Simulation summary

cubic ordered Mg0.75Cd0.25O in Pm-3m, (001) plane strained biaxially by +2% by GLLB-SC → electron band mass 0.31 mₑ